DFT results

Q: What does r2SCAN give for amorphous In81W13Zn6 oxide (remark: a learned potential made the glass)?
A: The ε$_{s}$ is 17.8.

Q: What does r2SCAN give for amorphous Zn/Ge-doped In$_{2}$O$_{3}$ (13 cation % Zn and 10 cation % Ge) (remark: a learned potential made the glass)?
A: The ε$_{s}$ is 15.8.